compound; symmetry; system; method; remark; result
otherwise H-covered cubic SiC(001)-2×1 (3C polytype); -; "reaction SiH3* + H* → SiH2* + H2(g) (elimination from an adsorbed fragment; the group's H leaves with the other site's H) at the two atoms of one dimer (Si-SiH3 and Si-H), A = 1.52 nm² per surface cell"; transition-state theory on HSE06-D3(BJ)//r2SCAN+rVV10; not checked against measurements; "log10 of the rate constant of crossing the barrier in s⁻¹ (1100 °C) 2.5; log10 of the rate constant of crossing the barrier in s⁻¹ (1350 °C) 4.2; log10 of the rate constant of crossing the barrier in s⁻¹ (1600 °C) 5.4"
Cl on O's site in amorphous In-Ga-Zn oxide (In:Ga:Zn = 2:1:1); -; mean over sites; HISS; "a learned potential made the glass; not checked against measurements; the sites that gave a value needn't be typical"; Fermi level, counted upwards from the conduction band minimum, at which the ion takes two electrons and parts into a neutral O vacancy and a distant ion (charge +1) 0.11 eV
amorphous Ga-Zn-O with Ga:Zn = 5:1; -; "Ga atom (neighbours O at 1.81, 1.83, 1.90 and 1.98 Å; nearest metal Ga at 3.16 Å; 3.32 Å from the defect) at an O vacancy (charge +2; the missing O was bonded to 3 Ga; nearest metals Ga at 1.8 Å, Ga at 2.4 Å, Ga at 2.6 Å, Ga at 2.9 Å and Ga at 3.3 Å)"; HSE06 ΔSCF on r2SCAN geometries; "not checked against measurements; a learned potential made the glass; includes a lasting rearrangement of the glass; without the cell's charged background, about 0.2 eV higher per unit of positive charge"; core-level Ga 2p binding-energy shift (relative to its element's mean in the defect-free film) 0.47 eV
h-BN; -; Be–H complex (Be_B–Hᵢ), experimental lattice constants, q = 0; r2SCAN; such values missed their lab check; "initial-state N 1s binding-energy shift from the perfect crystal (one atom 1.0 Å from the defect's centre) 0.94 eV; initial-state N 1s binding-energy shift from the perfect crystal (mean over 2 atoms 2.0 Å from the defect's centre) -1.41 eV; initial-state N 1s binding-energy shift from the perfect crystal (one atom 2.7 Å from the defect's centre) 0.14 eV; initial-state N 1s binding-energy shift from the perfect crystal (one atom 2.9 Å from the defect's centre) 0.26 eV; initial-state N 1s binding-energy shift from the perfect crystal (mean over 2 atoms 3.6 Å from the defect's centre) 0.21 eV"
TiC; Fm-3m; Be migration by the vacancy mechanism, on C's site, paired with a vacancy of C; optB86b-vdW on r2SCAN geometries; "not checked against measurements; activation energies built on it missed their lab check"; "migration barrier (in all three dimensions) 2.07 eV; top of the highest hop in which the guest moves (above the lowest guest-vacancy pair) 0.95 eV"
HCOO adsorbate on Rh(111) predosed with 1.3 hfac per square nanometre; -; 1.57 nm² cell, hfac: hexafluoroacetylacetonate; optB88-vdW//rev-vdW-DF2; "the same calculation in rev-vdW-DF2 missed its lab check on clean surfaces; the clean surface's cell may differ in width"; change in adsorption energy from the clean surface (positive if weaker) -0.14 eV
short-circuited TiN(111)/Hf₀.₅Zr₀.₅O₂(001)/TiN(111) capacitor with a polar Pca2_1 film and Ti-terminated electrodes; -; 8 cation planes thick, ordered alloy, rock-salt TiN strained to fit the film, abrupt single-domain model, polarization counted from cubic fluorite, with Y in place of all the outermost cations and 1/2 O removed for each outermost cation at its top interface, polarized toward the top interface, planes counted from the interface that the polarization points away from; r2SCAN+rVV10; not checked against measurements; "density of states at the Fermi level in cation plane 1 0.23 per eV per cation; density of states at the Fermi level in cation plane 2 0.013 per eV per cation; density of states at the Fermi level in cation plane 3 0.0019 per eV per cation; density of states at the Fermi level in cation plane 4 0.00022 per eV per cation; density of states at the Fermi level in cation plane 5 0.00039 per eV per cation; density of states at the Fermi level in cation plane 6 0.0035 per eV per cation"
Cu₂O(111) slab with 9.7 HCl per nm² adsorbed on its originally bare surface; -; surface area of 1.24 nm² per cell; r2SCAN+rVV10; a rebuilt layer, which a real surface needn't reach; "mean Bader charge before the modification (surface O bonded to 1 H of the added atoms) -1.11 e; mean Bader charge after the modification (surface O bonded to 1 H of the added atoms) -1.21 e; mean length of the intact back bonds to Cu before the modification (surface O bonded to 1 H of the added atoms) 1.837 Å; mean length of the intact back bonds to Cu after the modification (surface O bonded to 1 H of the added atoms) 1.883 Å"